Computed values

At the r2SCAN+rVV10 level, interstitial O (O<sub>i</sub>) in GeAsSe (No. 52) (remark: the guest may have taken a host atom's site) shows a shortest O–Ge separation, defect charge +2 of 1.81 Å.